DFT results

According to r2SCAN meta-GGA, KLiO2 (space group Cmme) has a net magnetic moment of 0.00 μB/atom.
According to r2SCAN meta-GGA, MgCrRu2 (space group Fm-3m) (remark: the magnetic order is undecided) has a net magnetic moment of 0.01 μB/atom.
According to r2SCAN meta-GGA, the Ir-Fe-Al compound Ir2FeAl (space group P4/mmm) has a net magnetic moment of 1.11 μB/atom.
At the r2SCAN meta-GGA level, Al3O5H (space group Cc) shows a net magnetic moment of 0.00 μB/atom.
According to r2SCAN meta-GGA, the neodymium manganese titanium oxide Nd2MnTiO6 (space group P21/c) (remark: 4f moments left out) has a net magnetic moment of 0.00 μB/atom.
At the r2SCAN meta-GGA level, the Co-Ir-Sn compound Co2IrSn (space group P-3) (remark: the magnetic order is undecided) shows a net magnetic moment of 0.94 μB/atom.
At the r2SCAN+rVV10 level, AuHgAs (space group Imma) shows a net magnetic moment of 0.00 μB/atom.
According to r2SCAN+rVV10, CoGeMo2Se6 (space group P21/c) has a net magnetic moment of 0.00 μB/atom.
At the r2SCAN+rVV10 level, Re3Se4F (space group P-1) shows a net magnetic moment of 0.00 μB/atom.
According to r2SCAN meta-GGA, PbTi4SiC2 (space group P-6m2) has a net magnetic moment of 0.00 μB/atom.
According to r2SCAN+U+rVV10, the copper platinum oxide Cu4PtO5 (space group C2/m) (remark: the magnetic order is undecided) has a net magnetic moment of 0.20 μB/atom.
According to r2SCAN meta-GGA, Ba2MgIrO6 (space group P-3m1) (remark: the magnetic order is undecided) has a net magnetic moment of 0.00 μB/atom.
According to HSE06 hybrid DFT, the nickel oxide NiO (space group Fm-3m) has a net magnetic moment of 0.00 μB/atom.
At the r2SCAN meta-GGA level, Fe4CoAl4Si (space group Pm) shows a net magnetic moment of 0.07 μB/atom.
According to r2SCAN+U, the lanthanum manganese rhodium oxide LaMnRhO4 (space group P-1) has a net magnetic moment of 0.00 μB/atom.
According to r2SCAN meta-GGA, the strontium iridium oxide SrIrO4 (space group P21/c) has a net magnetic moment of 0.00 μB/atom.
According to r2SCAN meta-GGA, PbNaCs4NS3 (space group C2/m) has a net magnetic moment of 0.00 μB/atom.
At the r2SCAN meta-GGA level, ordered Zr0.5Ti0.5O2 (space group P2/c) shows a net magnetic moment of 0.00 μB/atom.
At the r2SCAN meta-GGA level, Sr4ON2 (space group P63/mmc) shows a net magnetic moment of 0.00 μB/atom.
According to r2SCAN meta-GGA, LaSc3InN5 (space group R3m) has a net magnetic moment of 0.00 μB/atom.
At the r2SCAN+rVV10 level, AgInZrTe4 (space group P4/nmm) shows a net magnetic moment of 0.00 μB/atom.
At the r2SCAN+rVV10 level, Cr3RbCs3GeBr6Cl6 (space group R-3m) shows a net magnetic moment of 0.60 μB/atom.
At the r2SCAN meta-GGA level, Al3C2N (space group P63mc) shows a net magnetic moment of 0.00 μB/atom.
At the r2SCAN meta-GGA level, the tantalum carbide Ta4C3 (space group P4122) shows a net magnetic moment of 0.00 μB/atom.
According to r2SCAN+rVV10, the mercury telluride HgTe (space group Pnnm) has a net magnetic moment of 0.00 μB/atom.
According to r2SCAN meta-GGA, the molybdenum technetium phosphide MoTcP2 (space group P-6m2) has a net magnetic moment of 0.00 μB/atom.
According to r2SCAN meta-GGA, Ag2IrWO6 (space group C2) (remark: the magnetic order is undecided) has a net magnetic moment of 0.10 μB/atom.
According to r2SCAN meta-GGA, the Pt-In compound PtIn3 (space group Immm) has a net magnetic moment of 0.00 μB/atom.
At the r2SCANh level, the zinc cobalt oxide Zn3CoO4 (space group P3m1) shows a net magnetic moment of 0.00 μB/atom.
At the r2SCAN+U+rVV10 level, the chromium vanadium fluoride CrVF8 (space group P21/c) shows a net magnetic moment of 0.00 μB/atom.
According to r2SCAN+rVV10, half-Heusler PtYSb has a net magnetic moment of 0.00 μB/atom.
According to r2SCAN meta-GGA, the chromium niobium nitride CrNb14N15 (space group P-62m) has a net magnetic moment of 0.00 μB/atom.